DFT results

InGaZnO<sub>4</sub> (amorphous, low density, 5.53 g/cm³), O atom (bonded to 1 In, 1 Ga and 1 Zn; to 1 In, 1 Ga and 2 Zn without the defect; 2.59 Å from the defect) at an O vacancy (charge +2; the missing O was bonded to 3 In and 1 Zn; nearest metals In at 2.2 Å, In at 2.4 Å, In at 2.8 Å, In at 3.3 Å and Zn at 3.5 Å); DFT-r2SCAN (remark: such values missed their lab check; a learned potential made the glass; includes a lasting rearrangement of the glass); ¹⁷O quadrupole coupling constant (C_Q) 4.50 MHz; asymmetry parameter of the nuclear quadrupole interaction 0.82
non-crystalline Ga<sub>2</sub>O<sub>3</sub>, O atom (bonded to 4 Ga; to 3 Ga without the defect; 3.27 Å from the defect) at an O vacancy (charge +2; the missing O was bonded to 3 Ga; nearest metals Ga at 2.0 Å, Ga at 2.1 Å, Ga at 2.7 Å, Ga at 3.0 Å and Ga at 3.0 Å); LAK on r2SCAN geometries (remark: such values missed their lab check; a learned potential made the glass); ¹⁷O quadrupole coupling constant (C_Q) 3.22 MHz
amorphous In-Ga-Zn oxide (In:Ga:Zn = 2:1:1), O atom (bonded to 1 In and 2 Ga; 3.25 Å from the defect) at an O vacancy (charge 0; the missing O was bonded to 3 In; nearest metals In at 1.7 Å, In at 1.9 Å, In at 2.3 Å, In at 3.1 Å and Ga at 3.3 Å); HSE06 on r2SCAN geometries (remark: such values missed their lab check; a learned potential made the glass); ¹⁷O quadrupole coupling constant (C_Q) 4.40 MHz
In-Ga-O in the amorphous phase (In:Ga at. ratio 1:1), O atom (bonded to 2 In and 1 Ga at 1.88 to 2.14 Å), defect-free, quenched sample 3; LAK on r2SCAN geometries (remark: such values missed their lab check; a learned potential made the glass); ¹⁷O quadrupole coupling constant (C_Q) 5.26 MHz
amorphous multicomponent oxide with In, Ga and Zn cations in a mole ratio of 1:1:2, O atom (bonded to 1 In and 3 Zn at 1.94 to 2.22 Å), defect-free, quenched sample 1; r2SCAN with semicore states (remark: such values missed their lab check; a learned potential made the glass); ¹⁷O quadrupole coupling constant (C_Q) -1.46 MHz
amorphous multicomponent oxide with In, Ga and Zn cations in a mole ratio of 1:3:2, O atom (bonded to 3 In and 1 Zn; 3.98 Å from the defect) at an O vacancy holding two H (charge 0; as two H on metals; the missing O was bonded to 1 In, 1 Ga and 2 Zn; nearest metals Zn at 1.7 Å, Ga at 1.9 Å, Zn at 2.3 Å, In at 2.4 Å and Zn at 3.5 Å); DFT-r2SCAN (remark: such values missed their lab check; a learned potential made the glass); ¹⁷O quadrupole coupling constant (C_Q) 1.72 MHz; asymmetry parameter of the nuclear quadrupole interaction 0.53
amorphous In-Ga-Zn oxide (In:Ga:Zn = 1:4:1), O atom (bonded to 1 In and 2 Ga; 3.91 Å from the defect) at interstitial H (charge +1; as a hydroxyl; nearest metals Ga at 2.5 Å, Zn at 2.5 Å, In at 3.0 Å, Ga at 3.4 Å and In at 3.4 Å); LAK on r2SCAN geometries (remark: such values missed their lab check; a learned potential made the glass); ¹⁷O quadrupole coupling constant (C_Q) 5.65 MHz
amorphous In-Ga-Zn oxide (In:Ga:Zn = 4:2:3), O atom (bonded to 1 In and 2 Ga; 2.76 Å from the defect) at interstitial H (charge -1; as a hydroxyl; nearest metals Ga at 2.2 Å, Zn at 2.2 Å, Ga at 2.5 Å, Zn at 2.6 Å and In at 3.1 Å); LAK on r2SCAN geometries (remark: such values missed their lab check; a learned potential made the glass; metals trap two of the electrons, and in HSE06 such forms are almost never as stable as charge +1; includes a lasting rearrangement of the glass); ¹⁷O quadrupole coupling constant (C_Q) 5.68 MHz
Ga-Zn-O in the amorphous phase (Ga:Zn at. ratio 1:2), O atom (bonded to 1 Ga and 2 Zn at 1.80 to 1.96 Å), defect-free, quenched sample 1; DFT-r2SCAN (remark: such values missed their lab check; a learned potential made the glass); ¹⁷O quadrupole coupling constant (C_Q) 4.54 MHz; asymmetry parameter of the nuclear quadrupole interaction 0.60
amorphous In-Ga oxide (In:Ga = 3:1), O atom (neighbours Ga at 1.92 Å (which has 4 O), In at 2.15 Å (5 O), In at 2.22 Å (6 O), In at 2.23 Å (6 O); 2.71 Å from the defect) at an O vacancy holding one H (charge +1; as H on metal; the missing O was bonded to 2 In and 2 Ga; nearest metals Ga at 2.0 Å, In at 2.1 Å, Ga at 2.3 Å, In at 2.7 Å and Ga at 3.3 Å); LAK on r2SCAN geometries (remark: such values missed their lab check; a learned potential made the glass); ¹⁷O quadrupole coupling constant (C_Q) 2.22 MHz; asymmetry parameter of the nuclear quadrupole interaction 0.69
amorphous multicomponent oxide with In, Ga and Zn cations in a mole ratio of 2:1:3, O atom (bonded to 2 In and 2 Zn; 2.95 Å from the defect) at an O vacancy holding two H (charge +2; as one H on metal and a hydroxyl; the missing O was bonded to 1 In and 3 Zn; nearest metals Zn at 1.7 Å, Zn at 2.2 Å, Zn at 2.2 Å, In at 2.5 Å and Zn at 3.0 Å); DFT-r2SCAN (remark: such values missed their lab check; a learned potential made the glass); ¹⁷O quadrupole coupling constant (C_Q) 5.20 MHz; asymmetry parameter of the nuclear quadrupole interaction 0.26
amorphous multicomponent oxide with In, Ga and Zn cations in a mole ratio of 5:1:6, O atom (bonded to 2 In, 1 Ga and 1 Zn; 3.22 Å from the defect) at interstitial H (charge -1; as H on metal; nearest metals In at 1.9 Å, Zn at 1.9 Å, Zn at 3.0 Å, In at 3.1 Å and In at 3.3 Å); HSE06 on r2SCAN geometries (remark: such values missed their lab check; a learned potential made the glass; usually not the lowest form at this charge); ¹⁷O quadrupole coupling constant (C_Q) -3.15 MHz
In-Zn-O in the amorphous phase (In:Zn at. ratio 1:3), O atom (bonded to 1 In and 3 Zn; 3.60 Å from the defect) at interstitial H (charge +1; as a hydroxyl; nearest metals Zn at 2.3 Å, Zn at 2.4 Å, Zn at 2.5 Å, Zn at 2.6 Å and Zn at 2.7 Å); LAK on r2SCAN geometries (remark: such values missed their lab check; a learned potential made the glass); ¹⁷O quadrupole coupling constant (C_Q) 2.52 MHz
In-Zn-O in the amorphous phase (In:Zn at. ratio 1:1), O atom (bonded to 2 In and 1 Zn; 3.21 Å from the defect) at an O vacancy (charge 0; the missing O was bonded to 3 In; nearest metals In at 1.8 Å, In at 1.9 Å, In at 2.7 Å, Zn at 3.0 Å and Zn at 3.3 Å); DFT-r2SCAN (remark: such values missed their lab check; a learned potential made the glass); ¹⁷O quadrupole coupling constant (C_Q) 3.79 MHz; asymmetry parameter of the nuclear quadrupole interaction 0.81
Ga-Zn-O in the amorphous phase (Ga:Zn at. ratio 1:5), O atom (bonded to 2 Ga and 2 Zn; 3.92 Å from the defect) at interstitial H (charge +1; as a hydroxyl; nearest metals Zn at 2.6 Å, Zn at 2.7 Å, Zn at 2.8 Å, Zn at 3.0 Å and Zn at 3.0 Å); DFT-r2SCAN (remark: such values missed their lab check; a learned potential made the glass; includes a lasting rearrangement of the glass; the sign means little, as η is near 1); ¹⁷O quadrupole coupling constant (C_Q) 2.74 MHz; asymmetry parameter of the nuclear quadrupole interaction 0.96
amorphous multicomponent oxide with In, Ga and Zn cations in a mole ratio of 2:2:1, O atom (bonded to 2 Ga and 2 Zn; 2.81 Å from the defect) at interstitial H (charge -1; as a hydroxyl; nearest metals Zn at 2.4 Å, In at 2.7 Å, In at 2.8 Å, Ga at 2.9 Å and In at 3.1 Å); DFT-r2SCAN (remark: such values missed their lab check; a learned potential made the glass; metals trap two of the electrons, and in HSE06 such forms are almost never as stable as charge +1); ¹⁷O quadrupole coupling constant (C_Q) 3.39 MHz; asymmetry parameter of the nuclear quadrupole interaction 0.74
non-crystalline In<sub>2</sub>O<sub>3</sub>, O atom (bonded to 3 In at 2.08 to 2.20 Å) (the higher in coupling of 2 such), defect-free, quenched sample 1; HSE06 on r2SCAN geometries (remark: such values missed their lab check; a learned potential made the glass); ¹⁷O quadrupole coupling constant (C_Q) 3.69 MHz
amorphous multicomponent oxide with In, Ga and Zn cations in a mole ratio of 10:1:1, O atom (bonded to 4 In; 3.53 Å from the defect) at interstitial H (charge +1; as a hydroxyl; nearest metals In at 2.7 Å, In at 2.7 Å, In at 2.8 Å, In at 2.8 Å and In at 2.9 Å); LAK on r2SCAN geometries (remark: such values missed their lab check; a learned potential made the glass); ¹⁷O quadrupole coupling constant (C_Q) 1.96 MHz
amorphous In-Zn oxide (In:Zn = 1:2), O atom (bonded to 1 In and 2 Zn; 3.61 Å from the defect) at interstitial H (charge -1; as H on metal; nearest metals Zn at 1.6 Å, In at 2.0 Å, Zn at 2.3 Å, Zn at 2.8 Å and In at 3.3 Å); HSE06 on r2SCAN geometries (remark: such values missed their lab check; a learned potential made the glass; usually not the lowest form at this charge); ¹⁷O quadrupole coupling constant (C_Q) 5.32 MHz
In-Zn-O in the amorphous phase (In:Zn at. ratio 2:1), O atom (bonded to 3 In and 1 Zn; 3.24 Å from the defect) at interstitial H (charge -1; as a hydroxyl; nearest metals In at 2.6 Å, Zn at 2.7 Å, In at 2.7 Å, In at 2.7 Å and Zn at 2.8 Å); LAK on r2SCAN geometries (remark: such values missed their lab check; a learned potential made the glass; it may ionize in a larger cell; metals trap two of the electrons, and in HSE06 such forms are almost never as stable as charge +1); ¹⁷O quadrupole coupling constant (C_Q) -3.02 MHz
Ga-Zn-O in the amorphous phase (Ga:Zn at. ratio 1:1), O atom (bonded to 2 Ga and 1 Zn; 3.08 Å from the defect) at an O vacancy (charge 0; the missing O was bonded to 2 Ga and 2 Zn; nearest metals Zn at 1.7 Å, Ga at 1.8 Å, Ga at 1.8 Å, Zn at 2.6 Å and Zn at 3.1 Å); DFT-r2SCAN (remark: such values missed their lab check; a learned potential made the glass); ¹⁷O quadrupole coupling constant (C_Q) 4.93 MHz; asymmetry parameter of the nuclear quadrupole interaction 0.77
amorphous multicomponent oxide with In, Ga and Zn cations in a mole ratio of 1:1:4, O atom (bonded to 4 Zn; 3.49 Å from the defect) at interstitial H (charge +1; as a hydroxyl; nearest metals Zn at 2.5 Å, Zn at 2.5 Å, In at 2.6 Å, Zn at 2.7 Å and In at 2.7 Å); DFT-r2SCAN (remark: such values missed their lab check; a learned potential made the glass; includes a lasting rearrangement of the glass); ¹⁷O quadrupole coupling constant (C_Q) 2.53 MHz; asymmetry parameter of the nuclear quadrupole interaction 0.06
amorphous In-Ga-Zn oxide (In:Ga:Zn = 2:1:2), O atom (bonded to 1 In and 2 Zn; 3.00 Å from the defect) at interstitial H (charge -1; as a hydroxyl; nearest metals Zn at 2.4 Å, Zn at 2.4 Å, Zn at 2.6 Å, In at 2.9 Å and In at 3.0 Å); LAK on r2SCAN geometries (remark: such values missed their lab check; a learned potential made the glass; it may ionize in a larger cell; metals trap two of the electrons, and in HSE06 such forms are almost never as stable as charge +1; includes a lasting rearrangement of the glass); ¹⁷O quadrupole coupling constant (C_Q) 4.54 MHz
amorphous In-Ga-Zn oxide (In:Ga:Zn = 3:2:1), O atom (bonded to 2 In and 1 Ga; 2.04 Å from the defect) at interstitial H (charge -1; as a hydroxyl; nearest metals Ga at 2.4 Å, In at 2.8 Å, In at 2.9 Å, In at 3.1 Å and Ga at 3.1 Å); DFT-r2SCAN (remark: such values missed their lab check; a learned potential made the glass; metals trap two of the electrons, and in HSE06 such forms are almost never as stable as charge +1; includes a lasting rearrangement of the glass); ¹⁷O quadrupole coupling constant (C_Q) 5.04 MHz; asymmetry parameter of the nuclear quadrupole interaction 0.75